First-principles data

compound, space group, system, functional, remark, result
wet-chemical oxidation of the Si-H bond in a SiH(GeH3)2-H cluster representing SiGe by aqueous ClO⁻, -, "3 additional explicit water molecules, 1 M etchant, stepwise oxidation", LC-ωPBE-D3(BJ)/SMD//B3LYP-D4, "this method missed its lab check; only the oxidant's O transfer was searched, and its Cl transfer may be much faster", "effective activation Gibbs energy at 25 °C (maximum rise above the lowest preceding minimum, reactants included) 129.0 kJ/mol; log10 of the reaction rate per bond in 1/s from the Eyring equation at 25 °C with 1 M etchant -9.8"
α-Al2O3, R-3c, "Re replacing Al, most favourable atomic arrangement for each defect charge", HSE06, the supercell may bias an open shell's anisotropy; not checked against measurements, "ΔE^f (q = -1, EF = Ev, hydrostatic, ΔV/V0 = -1.5%) 248 meV; ΔE^f (q = -1, EF = Ev, hydrostatic, ΔV/V0 = +1.5%) -240 meV; strain-induced shift in formation energy under -2% in-plane biaxial strain on (001), q = -1, EF = E_VBM 385 meV; strain-induced shift in formation energy under +2% in-plane biaxial strain on (001), q = -1, EF = E_VBM -737 meV; strain-induced shift in formation energy for the lowest-energy defect orientation, uniaxial stress along [100], -1% strain, q = -1, EF = E_VBM 67 meV; strain-induced shift in formation energy for the lowest-energy defect orientation, uniaxial stress along [100], +1% strain, q = -1, EF = E_VBM -127 meV"
alpha-AlF3, R-3c, Pb on Al's site, G0W0@r²SCAN + r²SCAN relaxation energies, "spin-orbit coupling matters here, and is left out; the host's gap may be too narrow; not converged with the cell's size; not checked against measurements", ε(+1/0) − Ev 5.83 eV; ε(0/-1) − Ev 6.51 eV
hafnon (HfSiO4), -, "Ti–vacancy complex (Ti_{Hf}–V_{O}), most favourable atomic arrangement for each defect charge", r²SCAN, its two charges lie on unlike sites or axes; not checked against measurements, "ε(+2/+1) − Ev 2.50 eV; pressure dependence of the (+2/+1) level above EV, d(ET − EV)/dP 15 meV/GPa; d[EC − ε(+2/+1)]/dP 10 meV/GPa"
the reaction HCOOH* → HCOO* + H* on Mo(321) precovered with 2.7 CH2CHCH2 per nm², -, 1.11 nm² cell, rev-vdW-DF2, this method missed its lab check on clean surfaces' barriers, "barrier height from the adsorbed reactant to the transition state 0.25 eV; reverse barrier height, Eb,rev, from products at infinite separation on the surface 1.56 eV; TS energy shift, covered minus clean surface, gas-referenced -0.22 eV"
the reaction AlH(CH3)2Cl* → Al(CH3)2Cl* + H* on Al/Cu-terminated η2-CuAl(001) (axes b < c < a), -, -, optB88-vdW//rev-vdW-DF2, this method puts whole depositions too far uphill, reaction energy with each species adsorbed separately 0.10 eV
4H-SiC (P63mc) with Ti on 6.25% of the C sites (3.0×10²¹ cm⁻³), -, "periodic array of neutral dopants, site beside 4 Si (quasi-cubic), at the undoped r2SCAN lattice, site symmetry m, no spin-orbit coupling", TASK on r²SCAN geometries, not checked against measurements; the structure may be peculiar to so small a cell, doping-induced shift of the lowest VBM-derived level -0.283 eV; lowest-sublevel spectral weight of the split valence band edge Ev 37 %; energy of the second-lowest VBM-derived level in the doped crystal relative to the undoped VBM -0.239 eV; spectral weight of the second-lowest sublevel of the split valence band edge 32 %
Cu, Fm-3m, "cleavage along a (100) plane doped with Mg at Cu sites, Mg coverage 3.92 atoms nm⁻² or 1 per 4 primitive 1×1 cells, no net cell charge, cleavage through a 1.79 Å interlayer gap", PBEsol on rescaled r²SCAN geometries, not checked against measurements, relaxed work of separation W_sep (both surfaces combined) 3.16 J/m^2